DFT results

When Ti2Se3Te (P-6m2) (+1.2% uniaxial strain along [0001]) is calculated with r2SCAN+D3(BJ), the mean ε_trans is -0.130 %.
We ran PET-OMat-S (machine-learned potential) on MgSc2Ir (P4/mmm, No. 123) (remark: without LO-TO splitting) and found that its highest-frequency Γ mode without LO–TO splitting is 258 1/cm.
When Ti5Al (P-62m, No. 189) is calculated with DFT (PBEsol), the atomic volume is 16 Å³ per atom.
When In2ZrBr6 (R-3) is calculated with r2SCAN+rVV10, the atomic volume is 32 Å³ per atom.
We ran PBEsol+D3(BJ) on Ba2SiO4 (P21/m, No. 11) ((100) in-plane biaxial strain of -2.4%) and found that its computed minimum direct energy gap is 4.538 eV.
We ran vdW-DF-cx on ordered Mg0.5Cd0.25Zn0.25Se (Cm, No. 8) and found that its atomic volume is 27 Å³ per atom.
When Li6AsBi (P-6m2, No. 187) is calculated with HSEsol, the atomic volume is 18 Å³ per atom.
We ran N12 on FePt2Zn (P4/mmm, No. 123) and found that its enthalpy of formation is -0.4 eV atom⁻¹.
We ran r2SCAN meta-GGA on In7NAs3Bi3 (R3m, No. 160) and found that its mean density of states in a window of roughly ±0.4 eV centred on EF is 0.153 states/eV per atom.
We ran HSE06 hybrid DFT on ScTi3Bi2P2 (P-3m1, No. 164) (ordered P3m1 structure with 2% unlike-atom pairs) (remark: doubtful: a label or description may not fit the structure that was computed) and found that its mean density of states in a window of roughly ±0.4 eV centred on EF is 0.420 states/eV per atom.
When C4H9NO4Se (Pc, No. 7) ((001) in-plane biaxial strain of +1.6%) is calculated with r2SCAN+D3(BJ), the atomic volume is 10 Å³ per atom.
We ran HSE06 hybrid DFT on HfCoGa2 (Cmcm) (+1% biaxial strain in the (100) plane) and found that its mean density of states in a window of roughly ±0.2 eV centred on EF is 0.322 states/eV per atom.